Simulation summary

compound; system; method; remark; result
methylated a-SiO2 slab modeling SiOCH, bearing 2.8 Si-CH3 groups and 1.4 OH groups per nm²; inhibitor layer of trimethoxy(propyl)silane (bound by Si(nPr)(OMe)3 + H* → SiC5H13O2* + CH4O), in-plane cell area 1.45 nm²; HSE06-D3(BJ)//r²SCAN+rVV10; "r2SCAN+rVV10 missed its lab check on layers' densities and losses; another form might fill its gaps; one patch of a glass that a learned potential made; the slab may have a lower form; this layer may not form"; "mean reaction energy of the molecules added between 0 and 0.7 per nm² -0.88 eV; mean reaction energy of the molecules added between 0.7 and 1.4 per nm² 0.55 eV"
bare Ru(0001); inhibitor layer of iodoethane (bound by EtI → C2H4* + I* + ½ H2), 1.57 nm² cell; optB88-vdW//r²SCAN+rVV10; "r2SCAN+rVV10 missed its lab check on layers' densities and losses; the first product reacted further"; "mean reaction energy of the molecules added between 0 and 0.6 per nm² -2.70 eV; mean reaction energy of the molecules added between 0.6 and 1.3 per nm² -2.59 eV; mean reaction energy of the molecules added between 1.3 and 1.9 per nm² -2.53 eV; mean reaction energy of the molecules added between 1.9 and 2.5 per nm² -2.57 eV; mean reaction energy of the molecules added between 2.5 and 3.2 per nm² -0.64 eV"
bare Mo(110); inhibitor layer of butylphosphonic acid (bound by BuPO3H2 → PC4H10O3* + ½ H2), 1.54 nm² cell; rev-vdW-DF2//r²SCAN+rVV10; "r2SCAN+rVV10 missed its lab check on layers' densities and losses; its electronic state is in doubt"; "mean reaction energy of the molecules added between 5.2 and 5.9 per nm² -0.64 eV; mean reaction energy of the molecules added between 5.9 and 6.5 per nm² 3.57 eV"
clean Cu(111) surface; inhibitor layer of FC6H4NH2 (bound by FC6H4NH2 → C6H5NF* + ½ H2), in-plane cell area 1.48 nm²; r²SCAN+rVV10; "this method missed its lab check on layers' densities and losses; the full layer is unfavourable at 200 °C and 100 Pa"; "mean reaction energy of the molecules added between 4.7 and 5.4 per nm² -0.19 eV; mean reaction energy of the molecules added between 5.4 and 6.1 per nm² 4.68 eV"
bare (-111)-oriented monoclinic HfO2 surface; ordered monolayer of the phosphonic acid C11H25O4P (R-PO(OH)2 → RPO3H* + H*, R = 11-hydroxyundecyl, H* on a surface anion); BEEF-vdW on rev-vdW-DF2 geometries; "not checked against measurements; a small difference, which magnifies errors; at one density or more, a proton has passed between the heads, so the equation gives their average form; at one density or more, protons moved, so the layer isn't quite the equation's product"; reaction energy ΔEr per molecule inserted into the monolayer (from 2.29 to 4.58 molecules/nm², negative if downhill) -1.6 eV
bare (0001)-oriented α-Al2O3 substrate; ordered monolayer of the phosphonic acid C11H23O3P (R-PO(OH)2 → RPO3H* + H*, R = undec-10-enyl, H* on a surface anion); optB88-vdW on rev-vdW-DF2 geometries; "not checked against measurements; a small difference, which magnifies errors; at one density or more, protons moved, so the layer isn't quite the equation's product; at one density or more, includes a rearrangement of the surface"; "reaction energy ΔEr per molecule inserted into the monolayer (from 2.56 to 3.41 molecules/nm², negative if downhill) -2.9 eV; reaction energy ΔEr per molecule inserted into the monolayer (from 3.41 to 5.11 molecules/nm², negative if downhill) -4.6 eV"
clean W(110) surface; inhibitor layer of pyrrole (bound by pyrrole → C4H4N* + ½ H2), in-plane cell area 1.48 nm²; optB88-vdW//r²SCAN+rVV10; "r2SCAN+rVV10 missed its lab check on layers' densities and losses; the full layer is unfavourable at 200 °C and 100 Pa"; "mean reaction energy of the molecules added between 4 and 4.7 per nm² -0.41 eV; mean reaction energy of the molecules added between 4.7 and 5.4 per nm² 0.38 eV"